## zircon-type hafnium orthosilicate, interstitial nickel atom
r2SCAN with HSE06 band edges results
remark: a lower state may be missing; a further charge may be stable; the carriers may be the host's own; a charge may not be stable
lowest value of q among the stable charge states: -4 e

## a-InGaZnO4 with OH coverage of 6.9 nm⁻², N atom (in C12H33N4Zr; bonded to H, 2 C and Zr) of reacted Zr(NEtMe)4 (turned into C12H33N4Zr (with H from the slab, on Ga and O)), adsorption density 0.43 nm⁻²
HSE06 ΔSCF on r2SCAN+rVV10 geometries results
remark: its lab check passed, but had no case like this; one small patch, and a learned potential made the glass; the surface is metastable, as it has a lower form; other products may be lower
N 1s BE (vs. E_vac of the adsorbate-free surface, one-point calibration to experiment): 404.45 eV

## reaction Ni(tmeda)Cl2* + AlH3* → Ni(tmeda)Cl* + AlH3Cl* on Al-terminated NiAl(100), tmeda: tetramethylethylenediamine
harmonic transition-state theory on RPBE//rev-vdW-DF2 results
log₁₀(k_1/s⁻¹), forward step, per site with θ = 1 for each adsorbed reactant, T = 200 °C: 7.5
log₁₀(k_1/s⁻¹), forward step, per site with θ = 1 for each adsorbed reactant, T = 300 °C: 8.6
log₁₀(k_1/s⁻¹), forward step, per site with θ = 1 for each adsorbed reactant, T = 400 °C: 9.3
log10 of the site-normalized backward rate constant in s⁻¹ at unit coverages, 300 °C: 4.4

## a-In–Ga–Zn–O with cation ratio In:Ga:Zn = 1:1:2, Zn atom (neighbours O at 1.94, 1.98 and 2.08 Å; H at 1.66 Å; nearest metal Zn at 2.68 Å; 1.66 Å from the defect) at an O vacancy holding one H (charge +1; as H on metal; the missing O was bonded to 1 In and 2 Zn; nearest metals Zn at 1.9 Å, Zn at 1.9 Å, In at 2.8 Å, Ga at 3.2 Å and Ga at 3.4 Å)
HSE06 ΔSCF on r2SCAN geometries results
remark: not checked against measurements; a learned potential made the glass; without the cell's charged background, about 0.2 eV higher per unit of positive charge
Zn 2p BE shift vs. mean Zn BE of the defect-free film: 0.60 eV

## a-In–Ga–Zn–O with cation ratio In:Ga:Zn = 2:1:3, O atom (bonded to 2 In, 1 Ga and 1 Zn; 3.01 Å from the defect) at an O vacancy (charge 0; the missing O was bonded to 2 In and 1 Zn; nearest metals In at 2.0 Å, Zn at 2.3 Å, In at 2.6 Å, Zn at 2.6 Å and In at 3.0 Å)
r2SCAN meta-GGA results
remark: not checked against measurements; a learned potential made the glass; it may ionize in a larger cell; with the core hole its sign may differ
O 1s XPS binding energy shift (initial-state approximation) referenced to the mean of all O sites in the defect-free film: 0.63 eV
initial-state oxygen 1s core-electron binding energy minus that of the same atom without the defect: 0.20 eV

## α-cristobalite SiO2(101) with 4.9 single silanols per nm², C atom (in C4H9O2Sb; bonded to H, O and C) of the adsorbed product of the step O-Sb(OEt)2* + H → O-Sb(OEt)(OCHMe)* + H2 (earlier: Sb(OEt)3 binds at O-H and loses OEt as EtOH), coverage 0.61 per nm²
r2SCAN+rVV10 results
remark: the product may have lower forms
d(C–H): 1.08 Å
d(C–O): 1.36 Å
C–C bond length: 1.48 Å
height above the topmost non-hydrogen atom of the adsorbate-free surface: 1.7 Å

## a-In–Ga–Zn–O with cation ratio In:Ga:Zn = 2:3:1, Ga atom (neighbours O at 1.82, 1.87 and 1.89 Å; nearest metal Zn at 2.79 Å; 2.0 Å from the defect) with the most spin in its sphere at an O vacancy (charge +1; the missing O was bonded to 1 In and 2 Ga; nearest metals In at 1.4 Å, Ga at 2.0 Å, Ga at 2.4 Å, In at 3.3 Å and Zn at 3.5 Å)
HSE06 on r2SCAN geometries results
remark: a learned potential made the glass; this form is never the stable one in HSE06
site-projected s spin magnetisation (PAW sphere): 0.073 electrons
p contribution to the atom's net spin in its projector augmented-wave (PAW) sphere: 0.095 electrons
d-projected spin population within the atomic PAW sphere: 0.010 electrons

## hydroxylated monoclinic HfO2(-111), with 2.3 terminal OH and 2.3 bridging OH per nm², reaction O-H* + O-SiH2(NEt2)* → (O)2SiH2* + HNEt2 (later ligand exchange; following O-H* + SiH2(NEt2)2 → O-SiH2(NEt2)* + HNEt2; the grafted Si is bonded to one O of the surface), 1.31 nm² cell
HSE06-D3(BJ)//r2SCAN+rVV10 results
remark: r2SCAN+rVV10 missed its lab check on barriers; other bonds change too; the path ends above the lowest product, and the step's own rise may be far lower
overall barrier E_b (biggest climb from any state to a downstream state, up to and including desorption): 1.30 eV